| Formula | Symmetry | Theory | Result |
|---|---|---|---|
| FrHBrCl | Pm | r²SCAN+rVV10 shifted to the HSE06 gap | refractive index at 589 nm at 34° to the c axis 1.56; refractive index n along [010] at λ = 589 nm 1.58; principal refractive index at 589 nm (47° from a) 1.75 |
| BaZrF6 | R-3 | r²SCAN shifted to the HSE06 gap | real part of the refractive index at 589 nm with the electric field perpendicular to c 1.54; index of refraction along c at a wavelength of 589 nm 1.58 |
| C₉H₁₂N₆O₅ | P-1 | r²SCAN+rVV10 shifted to the HSE06 gap | refractive index for 589 nm light polarised at an angle of 41° to the b-axis 1.55; principal refractive index at 589 nm (5° from a) 1.77; refractive index at 589 nm at 28° to the c axis 2.06 |
| NaAcPo₂ | R-3m | r²SCAN+rVV10 shifted to the HSE06 gap | real part of the refractive index at 589 nm with the electric field perpendicular to c 3.30; index of refraction along c at a wavelength of 589 nm 3.11 |